Calculated properties

Al4 N13 Na2 Rb1 Ti6 (No. 164) by r²SCAN+rVV10 => bulk modulus B0 175 GPa
Pt3AuSb8 (R-3) by r²SCAN+rVV10 => bulk modulus B0 111 GPa